According to r²SCAN, ordered Ga0.5Al0.5N [Pmn21] has a calculated maximum bandgap in the neighbourhood of the Fermi energy of 3.426 eV and a calculated ε(lowest unoccupied) − ε(highest occupied) of 3.426 eV. At the HSE06+D3(BJ)-ATM level, neutral C_Si in wurtzite SiC (48 atoms/cell) shows a calculated maximum bandgap in the neighbourhood of the Fermi energy of 3.280 eV and a calculated ε(lowest unoccupied) − ε(highest occupied) of 3.280 eV. Experiment gives undoped SiC (2H, P63mc) a band gap of 3.3 eV. At the HSE06@PBE level, neutral V_S (site 1 of 2) in ordered CdS0.5Se0.5 [R3m] (32 atoms/cell) shows a calculated maximum bandgap in the neighbourhood of the Fermi energy of 1.742 eV and a calculated ε(lowest unoccupied) − ε(highest occupied) of 1.742 eV. At the HSE06@PBE level, S_Te in ordered In0.75Ga0.25Te0.25Se0.75 [P3m1] (1/4 substitution) shows a calculated maximum bandgap in the neighbourhood of the Fermi energy of 0.814 eV and a calculated ε(lowest unoccupied) − ε(highest occupied) of 0.814 eV. At the r²SCAN level, Al2TaNbN4O2 [P1] shows a calculated maximum bandgap in the neighbourhood of the Fermi energy of 3.304 eV and a calculated ε(lowest unoccupied) − ε(highest occupied) of 3.304 eV. At the GGA-PBEsol level, a neutral Cd vacancy in wurtzite CdS [P63mc] (36-atom cell) (remark: doubtful: the moment doesn't fit the electron count, so bands are partly filled on this k-mesh) shows a calculated maximum bandgap in the neighbourhood of the Fermi energy of 1.157 eV and a calculated ε(lowest unoccupied) − ε(highest occupied) of 0.000 eV. Measurements on undoped CdS (wurtzite, P63mc) find a band gap of 2.41 eV (300 K). At the PBE0 level, a neutral Se vacancy in SrSe [Fm-3m] (32-atom cell) shows a calculated maximum bandgap in the neighbourhood of the Fermi energy of 2.262 eV, a calculated ε(lowest unoccupied) − ε(highest occupied) of 1.279 eV and a maximum atom-resolved spin moment of 0.000 Bohr magnetons. Experiment gives undoped SrSe (NaCl type, Fm-3m) an optical gap of 3.73 eV (300 K, absorption edge). According to AM05, neutral Hf_Ti in ordered Hf0.5Zr0.25Ti0.25O2 [I-4] (48 atoms/cell) has a calculated maximum bandgap in the neighbourhood of the Fermi energy of 3.469 eV and a calculated ε(lowest unoccupied) − ε(highest occupied) of 3.469 eV.